Calculated properties

Mg2Rh2PdZn5 (space group P4/mbm); r²SCAN; wavelength (dip in reflectance) 400 nm; reflectance (dip in reflectance) 39 %
La3IrPt2 (space group #12); r²SCAN; wavelength (dip in reflectance) 600 nm; reflectance (dip in reflectance) 33 %
Ca5Hg3 (space group #140); r²SCAN; wavelength (dip in reflectance) 740 nm; reflectance (dip in reflectance) 69 %
Y2AgZnAs2O2 (space group #115); r²SCAN; wavelength (dip in reflectance) 620 nm; reflectance (dip in reflectance) 11 %